With r²SCAN+rVV10, we obtain for Cmcm SnSe(010) on F-43m ZnTe(110), fit 2 a work of separation of 0.297 J/m2, a shortest distance across the interface of 3.27 Å and an interface dipole of -0.257 eV. Calculations on YSi (010) [Cmcm] on TeO2 (101) [P41212], coincidence cell 2 with r²SCAN+rVV10 (remark: this method failed a lab check: work of separation) yield a work of separation of 3.23 J/m2. With r²SCAN+rVV10, we obtain for HfSiS (001) [P4/nmm] on GeTe (11-20) [R3m] (remark: this method failed a lab check: work of separation) a work of separation of 0.346 J/m2. Calculations on RbSmSe2 (10-11) [R-3m] on BaCO3 (001) [Pnma] with r²SCAN+rVV10 yield a work of separation of 0.434 J/m2, a shortest distance across the interface of 2.62 Å and an interface dipole of 0.196 eV. With r²SCAN+rVV10, we obtain for RbLuS2 (0001) [R-3m] on SrTiO3 (100) [Pm-3m] a work of separation of 0.501 J/m2, a shortest distance across the interface of 2.90 Å and an interface dipole of -2.74 eV. Calculations on Pt (110) [Fm-3m] on ZrRh3 (110) [Pm-3m], coincidence cell 3 with r²SCAN+rVV10 yield a work of separation of 5.97 J/m2, a shortest distance across the interface of 2.74 Å and a contact potential difference Φ(film) − Φ(substrate) of 1.52 eV. Calculations on Fd-3m ZnRh2O4(111) on P63/mmc MoSe2(0001) with r²SCAN+rVV10 yield a work of separation of 1.13 J/m2, a shortest distance across the interface of 2.40 Å and an interface dipole of -0.723 eV. Calculations on C2/m Zn2V2O7(110) on P63/mmc Al5C3N(0001) with r²SCAN+rVV10 yield a work of separation of 1.23 J/m2, a shortest distance across the interface of 1.85 Å and an interface dipole of 1.30 eV.